* CuAl2 (space group I4/mcm), Ru_Cu-O_i pair, θ phase, supercell of 96 sites, pair separation 3.19 Å, 2 common host neighbours, O coordinated by 4 Al: DFT-r2SCAN shortest O-Al distance 1.90 Å